The band of the bend of OH bonded to Si (mixed with the Si-O stretch of OH bonded to Si; motion of the slab's own bonds; the 2nd highest in wavenumber of 3 such; one mode per cell) at the reacting site after the step Hf-O-H* + ZnEt2 → Hf-O-ZnEt* + C2H6 (earlier: HfCl4 binds at O-H and loses Cl as HCl, then H2O replaces the grafted group's Cl with OH, releasing HCl (three times)) on (101)-oriented alpha-cristobalite SiO₂ with 4.9 Q3 Si-OH surface sites per nm² (1.6 nm² surface cell) was studied in rev-vdW-DF2 (remark: not checked against measurements; the product may have lower forms), where its infrared intensity per cell for polarization perpendicular to the surface equals 86 km/mol.